Computed values

ωB97X-D3(BJ) predicts that an intermediate in the gas-phase exchange of ligands between WBr5 and BCl3 to give WBr4Cl and BBrCl2 (spin doublet, holding both the reactant bond and the product bond) has a B-Br bond distance (bond that forms during the reaction) of 2.13 angstrom and a B-Br Mayer bond order (bond formed by the reaction) of 0.78.

ωB97X-D3(BJ) gives the precursor complex in the gas-phase ligand metathesis of WH3Br2 with BH3 giving WH4Br and BH2Br (multiplicity: doublet) a B-Br bond distance (bond that forms during the reaction) of 3.77 angstrom and a B-Br Mayer bond order (bond formed by the reaction) of 0.00.